* single In adatom on the Mo(211) surface: transition-state theory on RPBE with r2SCAN+rVV10's prefactor (remark: the same calculation in r2SCAN+rVV10 missed its lab check on barriers; the prefactor is assumed, and may be tenfold off) adatom-surface atom exchange rate per path at 25 °C 1.7e-14 s⁻¹, adatom-surface atom exchange rate per path at 100 °C 2.8e-09 s⁻¹, adatom-surface atom exchange rate per path at 250 °C 0.0026 s⁻¹, adatom-surface atom exchange rate per path at 400 °C 5.2 s⁻¹
* ferroelectric orthorhombic HfO₂, Si–Ti defect pair (Si_Hf–Ti_Hf), charge -3, spin 3/2, about C1 symmetry, nucleus: O with 3 Hf at 2.08 to 2.14 Å, 5.76 Å from the atom with the most spin: r2SCAN on HSE06 geometries (remark: a state with opposed spins is lower; the ground state is unsure; the electron may be partly the host's own) ¹⁷O nuclear quadrupole coupling e²Qq/h -1.37 MHz, spin density integrated over the atom's Voronoi cell 0.047 electrons